a-GeSe₂, reaction Ge-Se + HBr → Ge-Br + H-Se of one molecule with one Ge-Se bond, molecular precursor state at one 103° Ge–Se–Ge bridge selected for a low transition state, bond to be broken 2.39 Å, 4 Se on the attacked Ge, 2 Ge on the leaving Se / r2SCAN+rVV10 (remark: a learned potential made the glass) / Ge–Se distance (attacked atom to leaving atom) 2.41 Å / Ge–Br_mol distance at the attacked Ge 3.61 Å / Br–H distance (Br from the molecule, H the transferred atom) 1.46 Å / distance of the transferred hydrogen atom from the leaving selenium atom 2.28 Å